LiNbO3-type magnesium metastannate, (112̄0) surface plane, against: GaN by band alignment (HSE06, as a correction to r2SCAN+rVV10) => HSE06 conduction band offset relative to GaN -1.70 eV, HSE06 hole injection barrier from GaN 2.65 eV, minimum band offset relative to GaN (HSE06) -1.70 eV
MgSiO₃ (magnesium metasilicate) in C2/c, No. 15, (100) surface plane by band alignment (HSE06, as a correction to r2SCAN) (remark: a learned potential puts a cut that couldn't be used 0.43 J/m² lower; the crystal distorts in a learned potential) => HSE06 conduction band offset relative to GaN 1.22 eV, HSE06 hole injection barrier from GaN 1.69 eV, HSE06 limiting barrier height from GaN at the most stable surface 1.22 eV
La₄Ti₃O₁₂ in R3̄, No. 148, (0001) surface plane by band alignment (HSE06, as a correction to r2SCAN) => HSE06 conduction band offset relative to GaN 1.71 eV, HSE06 hole injection barrier from GaN -0.26 eV, HSE06 limiting barrier height from GaN at the most stable surface -0.26 eV
Ca₂ZrO₄ in Pbam, No. 55, (111) surface plane by band alignment (HSE06, as a correction to r2SCAN) => HSE06 conduction band offset relative to GaN 2.69 eV, HSE06 hole injection barrier from GaN -0.38 eV, HSE06 limiting barrier height from GaN at the most stable surface -0.38 eV
BiCd₄O(BO₃)₃ in Cm, No. 8, (201̄) surface plane by band alignment (HSE06, as a correction to r2SCAN) => HSE06 conduction band offset relative to GaN 0.45 eV, HSE06 hole injection barrier from GaN -0.08 eV, HSE06 limiting barrier height from GaN at the most stable surface -0.08 eV
orthorhombic ZnGeN2 in Pna21, (010) surface, against: GaN by band alignment (HSE06, as a correction to r2SCAN+rVV10) => HSE06 conduction band offset relative to GaN -0.36 eV, HSE06 hole injection barrier from GaN 0.41 eV, minimum band offset relative to GaN (HSE06) -0.36 eV
Bi₂Si₃O₉ in P6₃/m, No. 176, (0001) surface plane by band alignment (HSE06, as a correction to r2SCAN) => HSE06 conduction band offset relative to GaN 3.01 eV, HSE06 hole injection barrier from GaN -0.94 eV, HSE06 limiting barrier height from GaN at the most stable surface -0.94 eV
hexagonal La2O3 in P-3m1, (01-11) surface by band alignment (HSE06, as a correction to r2SCAN) => HSE06 conduction band offset relative to GaN 2.56 eV, HSE06 hole injection barrier from GaN -0.48 eV, HSE06 limiting barrier height from GaN at the most stable surface -0.48 eV